ωB97M-V//ωB97X-D3(BJ) run on gaseous PdH(hfac), name: (hexafluoroacetylacetonato)hydridopalladium finished: energy of the rearranged cation relative to the cation at the neutral geometry = -2.35 eV, energy change of the anion on relaxation from the neutral geometry = -0.48 eV
ωB97M-V//ωB97X-D3(BJ) run on gaseous Ti(OtBu)4, name: tetrakis(tert-butoxo)titanium finished: energy of the optimised cation relative to the vertically ionised molecule = -0.67 eV
ωB97M-V//ωB97X-D3(BJ) run on gaseous Sc(NH2)(OiPr)2, name: amidodiisopropoxoscandium finished: energy of the optimised cation relative to the vertically ionised molecule = -0.68 eV
ωB97M-V//ωB97X-D3(BJ) run on gaseous MnCp(CO)(PH3), name: carbonyl(cyclopentadienyl)(phosphine)manganese (remark: a ground state's spin is unsure) finished: energy of the optimised cation relative to the vertically ionised molecule = -0.35 eV